Computed values

At the PBEsol (partly with r²SCAN force constants) + T-matrix and Boltzmann transport level, V_Si in beta-trisilicon tetranitride (defects of charge -4 at 1×10²⁰ cm⁻³, no scattering by free electrons or holes, mean over crystal directions) (remark: the same calculation in r2SCAN missed its lab check on dopants that give free carriers; the defect's scattering is probably a little low; this method makes the pure crystal's conductivity far too high; a lower structure may have been missed; this charge state may not be the stable one) shows an added thermal resistivity at 300 K of 9.2 m K/kW.